Calculated properties

Calculations on Cr3TaO8 (space group Pc) with PBE+U yield a V/N of 11 Å³ per atom.